Simulation summary

compound  space group  system  theory  density of states within about 0.2 eV of the Fermi level [states/eV per atom]  mean Fermi velocity [10⁵ m/s]
layered LiMoO₂  #166  at 4 GPa  WC  0.239  6.622